First-principles data

| Crystal | Space group | Case | Theory | Remark | Result |
|---|---|---|---|---|---|
| monoclinic Pt7Ag5 (100) | No. 10 | 5.9 Å thick film | HSE06 | - | work function Φ 5.15 eV |
| Ag2HgSnS3Te | Cm | (010) surface, 8.2 Å film | BEEF-vdW | doubtful: it includes the strain energy of another functional's geometry | γ_surf 0.21 J m-2 |
| ScTi2NbC4 | Imma | - | r²SCAN+rVV10 | - | ΔHf -0.91 eV per atom |
| L21 MnCo2Sn | - | Li(Co) center, doped with 25% lithium | HSE06 | - | density of states within about 0.4 eV of the Fermi energy 0.311 states/eV per atom; spin polarisation of the electronic states near the Fermi level -28.43 %; total spin moment ms of the cell 13.13 Bohr magnetons; max. atomic spin moment ms 4.135 Bohr magnetons |
| hexagonal Co3GaGe2 | No. 191 | neutral V(Ge) center, 36-atom host supercell | PBEsol | doubtful | total spin moment ms of the cell 5.989 Bohr magnetons |
| monoclinic CuIrPt2Ni4Al8 | No. 12 | - | PET-OMat-S (machine-learned potential) | - | bulk modulus K 164 GPa |
| tetragonal TiGaAl | No. 141 | Mn(Ti) center, substituted fraction x = 1/8 | r2SCAN | - | ΔE_sub 1.04 eV |
| rhombohedral Nb2CrRu3 | No. 166 | - | r2SCAN | doubtful: it includes the strain energy of another functional's geometry | ΔHf -0.08 eV per atom |
| rhombohedral CaYSeS | No. 160 | - | PBEsol | - | calculated band gap 0.00 eV |
| monoclinic Pb3GeSn8S8Te2Se2 | No. 8 | - | PBEsol | - | directional harmonic mean hole mass ⟨1/mh*⟩⁻¹ 0.264 m_e |
| rhombohedral Zr4S3OH4Br4 | No. 160 | - | rMS-RPBEl | - | electron effective mass 1.75 m_e |
| EuFCl | P4/nmm | (100) surface, 6.0 Å film | HSE06 | - | E_vac − E_VBM 3.99 eV |
| trigonal Ca9In3N2 | No. 164 | - | HSE06 | - | density of states within about 0.4 eV of the Fermi energy 0.609 states/eV per atom |
| hexagonal Ni2Ge | No. 194 | - | r²SCAN+rVV10 | - | density of states within about 0.4 eV of the Fermi energy 0.557 states/eV per atom |
| cubic TlAt (001) | No. 225 | 3.5 Å thick film | HISS | - | electron affinity χ 2.68 eV |
| monoclinic SrYAgSe3 | No. 11 | neutral V(Sr) center, 24-atom supercell, referenced to the pure elements | r²SCAN+rVV10 | - | defect formation energy 6.43 eV |